We ran r²SCAN + SOC on holes in Cu2HgGeSe3S (Cm) (remark: The undoped crystal's own electrons and holes change the coefficient by 10 μV/K or more up to 10¹⁹ per cm³ at 300 K, up to 10²⁰ at 600 K and up to 10²⁰ at 900 K, and the second set's often at heavier doping and lower temperature too. Those values, of which some even have their sign reversed, hang on the gap, and on giving electrons and holes the same relaxation time. r2SCAN usually makes a gap too narrow. HSE06 gives these bands a gap of 0.58 eV) and found that its Seebeck coefficient at 300 K (doping 1e+18 per cm³) is -39 μV/K, its Seebeck coefficient at 300 K (doping 1e+19 per cm³) is 216 μV/K, its Seebeck coefficient at 300 K (doping 1e+20 per cm³) is 164 μV/K and its Seebeck coefficient at 300 K (doping 1e+21 per cm³) is 63 μV/K. When free carriers (electrons) in alpha-Ga₄GeO₈ (C2/m, No. 12) is calculated with r²SCAN + SOC, the Seebeck coefficient at 300 K (doping 1e+18 per cm³) is -333 μV/K, the Seebeck coefficient at 300 K (doping 1e+19 per cm³) is -151 μV/K and the Seebeck coefficient at 300 K (doping 1e+20 per cm³) is -41 μV/K.